Calculated properties

Formula	Space group	Case	Method	Remark	Result
tetragonal WPd$_{4}$	I4/m	-	DFT-PBEsol	doubtful: two programs disagree under PBEsol	refractive index at a wavelength of 589 nm 5.169
monoclinic CdZn$_{4}$Se$_{2}$Te$_{3}$ (010)	Cm	6.3 Å film	DFT-PBEsol	-	surface formation energy 0.36 J/m2
trigonal Sc$_{3}$Pt$_{2}$Ag$_{3}$	P31m	Ag$_\text{Pt}^{×}$, 24-atom cell, from the pure elements	DFT-r2SCAN	-	energy of formation 2.10 eV
SrPd2InSn	P4/nmm	(100) surface, 9.3 Å film	TASK	-	D(E) averaged from about 0.2 eV below to about 0.2 eV above E$_{F}$ 0.507 states/eV per atom
orthorhombic MgZnO$_{2}$	Cmmm	v$_\text{Zn}^{×}$ (site 2 of 2), 24-atom cell	DFT-PBEsol	doubtful: the moment doesn't fit the electron count, so bands are partly filled on this k-mesh	net spin magnetization integrated over the cell 1.193 Bohr magnetons; maximum local spin moment 0.170 Bohr magnetons
cubic Mg$_{2}$VO$_{4}$	Fd$\bar{3}$m	Na$_\text{Mg}$, 1 in 8	DFT-r2SCAN	-	D(E) averaged from about 0.4 eV below to about 0.4 eV above E$_{F}$ 0.307 states/eV per atom; spin polarization near the Fermi level 99.94 %; net spin magnetization integrated over the cell 3 Bohr magnetons; maximum local spin moment 0.914 Bohr magnetons
hexagonal MgYAu$_{2}$	P6$_{3}$/mmc	Cd$_\text{Mg}$, 1 in 8	r2SCAN+rVV10	-	D(E) averaged from about 0.4 eV below to about 0.4 eV above E$_{F}$ 0.498 states/eV per atom
Sc3Ru2Co	-	(110) film, about 9 Å thick ({110} on the underlying cubic axes), with Rh for the outermost Co	DFT-HSE06	-	D(E) averaged from about 0.2 eV below to about 0.2 eV above E$_{F}$ 0.592 states/eV per atom
hexagonal Hf$_{2}$Zr$_{3}$Sb$_{3}$	P6$_{3}$/mcm	Nb$_\text{Hf}$, 1 in 8	DFT-r2SCAN	-	substitutional energy 0.30 eV
Ra2AuO3	-	(001) film, about 13 Å thick (on the ordered crystal's own axes), with Ba for the outermost Ra	TM	-	D(E) averaged from about 0.2 eV below to about 0.2 eV above E$_{F}$ 0.081 states/eV per atom
SrLa2InN	P4/mmm	neutral N vacancy, 30-atom cell	DFT-r2SCAN	-	D(E) averaged from about 0.4 eV below to about 0.4 eV above E$_{F}$ 0.555 states/eV per atom
V5WRu4	P4/mmm	(101) surface, 11.7 Å film	r2SCAN+SOC	doubtful: it includes the strain energy of another functional's geometry	surface formation energy 3.09 J/m2
LiO2Cl	P42/ncm	sheet, 1 layer	HSE06+D3	-	cleavage energy E$_{cl}$ 0.24 J/m2
CsPbIBr2	Pmn21	-	DFT-PBEsol	-	enthalpy of mixing ΔH$_{mix}$ from the Pnma end members CsPbBr$_{3}$ and CsPbI$_{3}$ 9.761 meV per atom
tetragonal Rb$_{2}$MoCl$_{4}$Br$_{2}$	I4/mmm	-	DFT (LDA)	doubtful: it includes the strain energy of another functional's geometry	ΔE$_{f}$ -1.55 eV per atom
tetragonal Mg$_{2}$MnCoNi$_{4}$N$_{2}$	I4/mmm	-	SCAN	not the ground state; doubtful: it includes the strain energy of another functional's geometry	enthalpy of mixing ΔH$_{mix}$ from the P4/mmm end members MgCoNi$_{2}$N and MgMnNi$_{2}$N 1.173 meV per atom
monoclinic Zr$_{7}$SnNb$_{2}$C$_{4}$N$_{6}$	Cm	far pair	SG4	-	D(E) averaged from about 0.4 eV below to about 0.4 eV above E$_{F}$ 0.292 states/eV per atom
tetragonal Ti$_{2}$Co	I4/mcm	v$_\text{Co}^{×}$, 24-atom cell	DFT-PBEsol	-	D(E) averaged from about 0.4 eV below to about 0.4 eV above E$_{F}$ 1.485 states/eV per atom
HfVO4	C2/m	-	r2SCAN+rVV10	-	maximum local spin moment 0.785 Bohr magnetons
triclinic AgCu<sub>3</sub>N<sub>4</sub>C<sub>4</sub>O<sub>4</sub>	P-1	-	HSE06+D3(BJ)	-	calculated band gap 3.19 eV
rhombohedral Ni$_{3}$Ge$_{2}$	R$\bar{3}$m	-	DFT-PBEsol	-	lowest Γ-point phonon frequency excluding acoustic modes (imaginary reported as negative) 86.85 1/cm
tetragonal SnSi$_{3}$O$_{8}$	P$\bar{4}$m2	-	MACE-MPA-0 (machine-learned potential)	doubtful: the cell and its end members may not have kept one structure	enthalpy of mixing ΔH$_{mix}$ from the Fd$\bar{3}$m end members SiO$_{2}$ and SnO$_{2}$ 41.31 meV per atom
VPtS2Se2	C2/m	-	MACE-MPA-0 (machine-learned potential)	doubtful: it includes the strain energy of another functional's geometry	ΔE$_{f}$ -0.55 eV per atom
monoclinic Rh$_{2}$Ga$_{5}$ (001)	C2/c	3.6 Å film	DFT-PBEsol	-	surface formation energy 1.34 J/m2